Formula, Case, Method, Remark, "Infrared intensity (per cell, field normal to the surface) [km/mol]"
amorphous SiO2 with 4.1 OH/nm², "band of the symmetric C-H stretch of CH2 bonded to two C (mixed with the symmetric C-H stretch of CH3 bonded to C; one mode per cell) at the reacting site after the step O-H* + O-Si(nPr)Cl2* → (O)2Si(nPr)Cl* + HCl (earlier: Si(nPr)Cl3 binds at O-H and loses Cl as HCl), 1.5 nm² cell", rev-vdW-DF2, "not checked against measurements; one small patch, and a learned potential made the glass; the product may have lower forms", 16